First-principles data

Formula  Case  Theory  Remark  Atoms-in-molecules (AIM) charge on W in the ground state [e]  Bader charge of W with the core hole (hole charge included) [e]
W(110) with half a monolayer of O adsorbed at three-fold hollows in a (2×1) pattern  surface W atom (bonded to O, H and 10 W; 1.2 Å below the adsorbate-free surface's top heavy atom) beside the adsorbed product of the step MeOH → OMe* + H* (MeOH dissociates at a bond to H), adsorbate coverage of 0.88 per nm²  r2SCAN on r2SCAN+rVV10 geometries  the product may have lower forms  0.48  -0.08